monoclinic WV2O6 (No. 5) by PBEsol+DMFT (remark: not the ground state) → largest long-lived d-shell local moment in the paramagnetic state 1.770 μB, largest instantaneous d-shell magnetic moment 2.074 μB
Fe2P2O7 (C2/m), -0.5% uniaxial strain along [010] by PBEsol+DMFT → largest long-lived d-shell local moment in the paramagnetic state 3.875 μB, largest instantaneous d-shell magnetic moment 3.892 μB